α-Al2O3 (space group R-3c), Ca_Al-Si_Al pair, q = +2, S = 1, approximate C1 symmetry by DFT-HSE06 -> net spin on all the Al atoms -0.03 electrons, net spin on all the Ca atoms 0.03 electrons, net spin on all the O atoms 2.00 electrons, net spin on all the Si atoms 0.00 electrons
AlN (aluminum nitride), B_Al-Hf_Al pair, q = 0, S = 1/2, approximately C1 symmetry by DFT-HSE06 -> net spin on all the Al atoms 0.27 electrons, net spin on all the B atoms 0.03 electrons, net spin on all the Hf atoms 0.40 electrons, net spin on all the N atoms 0.29 electrons